First-principles data

- bare MgO(100), ligand transfer O* + COF2 → O-COF* + F*, which hands F to a top Mg atom (originally bonded to 5 O), 1.41 nm² cell: r2SCAN+rVV10 (remark: the saddle may be that of another motion) F-Mg separation at the saddle point (bond formed in the reaction) 2.30 Å, C-O separation at the saddle point (bond formed in the reaction) 1.30 Å, carbon-fluorine distance in the transition-state geometry, for the bond that breaks 3.30 Å, lower bound on the imaginary frequency of the first-order saddle point 103 1/cm